Calculated properties

an O vacancy holding one H in amorphous In-Sn oxide (In:Sn = 5:1), 7 sampled sites that can trap electrons, Fermi level at the conduction band minimum by DD-PBE0 (remark: a learned potential made the glass; not checked against measurements) -> percentage of sites favoring the +1 charge state energetically 100 %
H interstitial in amorphous In-Ga-Sn-O (In:Ga:Sn = 1:1:1), n = 12 electron-trap sites, EF = E_CBM by DFT-HSE06 (remark: a learned potential made the glass; not checked against measurements) -> percentage of sites favoring the +1 charge state energetically 100 %
H interstitial in an amorphous In-W mixed oxide (In:W = 5:1 by moles of metal), n = 18 electron-trap sites, EF = E_CBM by DD-PBE0 (remark: a learned potential made the glass; not checked against measurements; single trapped electrons weren't searched, and may be lower in hybrids) -> percentage of sites favoring the +1 charge state energetically 56 %, percentage of sites favoring the -1 charge state energetically 44 %
hydrogen-occupied oxygen vacancy (one H) in a-In-Sn-Zn-O, metal atomic ratio In:Sn:Zn = 4:1:1, n = 9 electron-trap sites, EF = E_CBM by HSE06 (relaxed in HSE06) (remark: a learned potential made the glass; not checked against measurements) -> percentage of sites favoring the +1 charge state energetically 100 %